| Formula | Case | Theory | Remark | Result |
|---|---|---|---|---|
| (2×1)-reconstructed Ge(100) surface with each dimer atom capped by a single H | etch step (*Ge)2(*GeH)GeCl + HCl(g) → (*Ge)2GeCl2 + *GeH2 (HCl breaking the Ge-Ge dimer bond), 1.28 nm² supercell | transition-state theory on r2SCAN+rVV10 | this method missed its lab check on barriers | log10 of the rate of crossing the barrier in s⁻¹ (from the gas at 1 Torr, per free site, 25 °C) -16.9; log10 of the rate of crossing the barrier in s⁻¹ (from the gas at 1 Torr, per free site, 250 °C) -8.3; log10 of the rate of crossing the barrier in s⁻¹ (from the gas at 1 Torr, per free site, 600 °C) -3.6; log10 of the rate constant of crossing the barrier in s⁻¹ (from the adsorbed state, 25 °C) -11.7; log10 of the rate constant of crossing the barrier in s⁻¹ (from the adsorbed state, 250 °C) -1.4; log10 of the rate constant of crossing the barrier in s⁻¹ (from the adsorbed state, 600 °C) 4.1 |
| (10-10) face of α-quartz SiO2 carrying 7.6 vicinal silanol groups per nm² | etch step (*O)2SiF2 + Cl2(g) → (*O)SiClF2 + *OCl (Cl2 breaking the Si-O back bond; once the site has reacted with 1 HF), 1.31 nm² supercell | transition-state theory on r2SCAN+rVV10 | this method missed its lab check on barriers; a lower path may exist | log10 of the rate of crossing the barrier in s⁻¹ (from the gas at 1 Torr, per free site, 25 °C) -44.1; log10 of the rate of crossing the barrier in s⁻¹ (from the gas at 1 Torr, per free site, 250 °C) -24.3; log10 of the rate of crossing the barrier in s⁻¹ (from the gas at 1 Torr, per free site, 600 °C) -13.6; log10 of the rate constant of crossing the barrier in s⁻¹ (from the adsorbed state, 25 °C) -39.9; log10 of the rate constant of crossing the barrier in s⁻¹ (from the adsorbed state, 250 °C) -17.7; log10 of the rate constant of crossing the barrier in s⁻¹ (from the adsorbed state, 600 °C) -5.9 |
| clean Si(001)-(2×1) surface | reaction GeH3CH3(g) → GeH2CH3* + H* (dissociative adsorption) at facing atoms of two dimer rows (bare Si and bare Si), surface cell area 2.36 nm² | transition-state theory on RPBE//r2SCAN+rVV10 | r2SCAN+rVV10 missed its lab check on barriers; a state with two lone dangling bonds may have a lower, spin-polarized form; the saddle may be that of another motion | log10 of the rate of crossing the barrier in s⁻¹ (from the gas at 1 Torr, per free site, 600 °C) -0.3; log10 of the rate of crossing the barrier in s⁻¹ (from the gas at 1 Torr, per free site, 800 °C) 0.1; log10 of the rate of crossing the barrier in s⁻¹ (from the gas at 1 Torr, per free site, 1000 °C) 0.4 |